1. tetragonal CaTiVIr$_{2}$ (No. 119): DFT-r2SCAN bulk modulus B 149 GPa
2. rhombohedral BaSrCuGe (No. 160): r2SCAN+rVV10 bulk modulus B 20 GPa
3. hexagonal SrNi$_{5}$ (No. 191): DFT-r2SCAN bulk modulus B 126 GPa
4. GaSbS3 (Pnma): r2SCAN+rVV10 bulk modulus B 25 GPa
5. tetragonal RhAgZn$_{2}$ (No. 123): DFT-r2SCAN bulk modulus B 153 GPa
6. hexagonal ZrTiAsP (No. 186): DFT-r2SCAN bulk modulus B 135 GPa
7. rhombohedral CaAg$_{8}$Te$_{6}$ (No. 148): r2SCAN+rVV10 bulk modulus B 30 GPa
8. monoclinic Ba$_{3}$Ni$_{2}$Zn$_{4}$ (No. 12): DFT-r2SCAN bulk modulus B 36 GPa
9. cubic Mg$_{6}$TiO$_{8}$ (No. 225): DFT-r2SCAN bulk modulus B 148 GPa
10. tetragonal YGa$_{2}$Bi (No. 123): DFT-r2SCAN bulk modulus B 62 GPa
11. orthorhombic Zr$_{2}$Co$_{2}$Ir (No. 71): DFT-r2SCAN bulk modulus B 182 GPa
12. tetragonal ZrCu$_{2}$Al$_{5}$ (No. 139): DFT-r2SCAN bulk modulus B 121 GPa
13. monoclinic CaPtZn$_{11}$ (No. 12): DFT-r2SCAN bulk modulus B 92 GPa
14. Sr5Ga2As (I4/mcm): DFT-r2SCAN bulk modulus B 30 GPa
15. Cr4SnSe8 (R-3m): DFT-r2SCAN bulk modulus B 42 GPa
16. monoclinic Cs$_{6}$Fe$_{2}$O$_{5}$ (No. 8): r2SCAN+U+rVV10 bulk modulus B 33 GPa